First-principles data

Q: What does HSE06 give for TaCuLi2Te2S2 (space group Cmm2)?
A: The theoretical electronic band gap is 2.46 eV.